Calculated properties

orthorhombic La3HfSe6 [Pnnm] | r2SCAN+rVV10 | n(La 5d) per atom summed over filled states: 1.9 | n(La 4f) per atom summed over filled states: 0.2 | lanthanum 4f band centre (filled states only, Fermi level at zero): -3.06 eV | n(Hf 5d) per atom summed over filled states: 2.7 | n(Se 4p) per atom summed over filled states: 4.5 | selenium 4p band centre (filled states only, Fermi level at zero): -3.97 eV